Simulation summary

r2SCAN+rVV10 predicts that a neutral Rh vacancy in RhNi3Ge4 (Pm) (32-atom cell, from the pure elements) has a formation energy of 1.93 eV.

DFT-PBEsol predicts that indium replacing magnesium in antiperovskite Co₃MgC (12.5% In) has a density of states within about 0.4 eV of the Fermi energy of 0.898 states/eV per atom, a spin polarization near the Fermi level of -23.93 %, a net magnetic moment of the simulation cell (spin only) of 7.032 μ_B and a maximum site-projected spin moment of 0.341 μ_B.

optB88-vdW predicts that Rh₂TaHf₃(110) surface (P4/mmm, No. 123) (6.9 Å film) has an E_vac − EF of 3.83 eV.

DFT-r2SCAN gives Mo₄CrTaC₄ (P2/m, No. 10) a density of states within about 0.4 eV of the Fermi energy of 0.556 states/eV per atom, a spin polarization near the Fermi level of 11.89 %, a G_Hill of 74.45 GPa, an E_VRH of 205.0 GPa, a maximum site-projected spin moment of 2.133 μ_B and an energy of mixing ΔE_mix (reference states: TaMo₂C₂ and CrMo₂C₂, both in space group R3̄m) of 15.89 meV per atom.

DFT-r2SCAN predicts that Rb4Au2O (P-1) has a lattice parameter a of 4.386 angstrom, a b-axis length of 6.799 angstrom and a c lattice constant of 8.713 angstrom.

r2SCAN+rVV10 predicts that neutral antisite manganese on the tellurium sublattice in NiMnSTe (R3m, No. 160) (28-atom cell, from the pure elements) (remark: doubtful) has a formation energy of 1.48 eV.

DFT-PBEsol gives a neutral tin vacancy defect in SnNi₉Hf₂ (P4/mmm, No. 123) (48-atom cell) an avg. 1NN radial relaxation around the defect (+ outward, − inward) of -0.088 angstrom and a maximum host-atom displacement of 0.095 angstrom.

DFT-r2SCAN gives GaNi₂Ca (P6₃/mmc, No. 194) an atomic volume of 17.8 Å³/atom.

DFT-r2SCAN predicts that a slab model of the (001) surface of InLiF₃ (about 13 Å thick (on the ordered crystal's own axes), with Ga for the outermost In) has a calculated band gap of 0.00 eV.

PBEsol+D3 predicts that a neutral nitrogen vacancy defect (site 6 of 8) in ordered In₀.₃₇₅Ga₀.₆₂₅N (Pm, No. 6) (32-atom cell, from the pure elements) (remark: doubtful: it includes the strain energy of another functional's geometry) has a formation energy of 2.91 eV.

DFT-HSE06 gives MnCo₄AgTe₅Se₃ (Cm, No. 8) a magnetic moment of 0.29 μ_B/atom.

r2SCAN+SOC gives Pb₈Te(001) surface (I4/mmm, No. 139) (10.0 Å film) (remark: doubtful: it includes the strain energy of another functional's geometry) an E_surf of 0.23 J m-2.

DFT-PBEsol predicts that BiSr₄Li₄Sb₃ (I4mm, No. 107) has a compression modulus of 35 GPa.

DFT-HSE06 predicts that Nb₂ScSi₂ (P4/mbm, No. 127) has a density of states within about 0.2 eV of the Fermi energy of 0.281 states/eV per atom.

GAM gives a neutral nickel vacancy defect (site 1 of 3) in Ni₄IrLa₂Sb₃ (P4̄m2, No. 115) (30-atom cell, from the pure elements) (remark: doubtful: it includes the strain energy of another functional's geometry) a formation energy of 0.52 eV.

DFT-r2SCAN gives platinum replacing palladium in Au₂Pd₃Ca (P6/mmm, No. 191) (11.1% Pt) a density of states within about 0.4 eV of the Fermi energy of 0.501 states/eV per atom.